Computed values

1. adsorbed AlCl₃ on clean anatase-TiO₂(101), coverage 0.86 per nm², intact: r2SCAN+rVV10 (remark: not checked against measurements; counts from the monomer, though the vapour can be largely dimers) binding energy to the surface (negative if bound) -2.72 eV
2. clean Si0.25Ge0.75(001)-2×1, band of the rock of SiH3 bonded to Si (2 modes per cell) at the reacting site after the step Si2H6(g) → Si2H5* + H* (at the two atoms of one dimer (bare Si and bare Si)), 2.5 nm² cell: PBEsol (remark: not checked against measurements; the product may have lower forms) surface-normal component of the infrared intensity per cell 1.8 km/mol
3. anti-aligned bilayer HfS₂ under interlayer sliding (initial stacking AbC AcB, final stacking AbC BaC), under a vertical pressure of 8 GPa, sites lettered from the bottom, anions in capitals: LDA (remark: the same calculation in r2SCAN+rVV10 missed its lab check) FK-model width of a shear domain boundary 2.26 nm
4. third intermediate in the aqueous cleavage of the Ge-Sn bond of GeF3-SnH3 (a cluster model of GeSn) by HF, 3 further explicit waters, etchant at 1 mol/L, associative path; at this point: with the bond broken and a new group on the center: B3LYP-D4/C-PCM Ge-Sn bond distance (bond to the leaving group) 4.808 angstrom, germanium–oxygen distance in the new bond 1.927 angstrom, angle of the new bond relative to the bond to the leaving group 52 °